Compound  Space group  Case  Functional  Calculated direct band gap [eV]
In4TeSeS2  #6  two-dimensional (2D) nanosheet, 2 layers  HSE06@PBE  1.534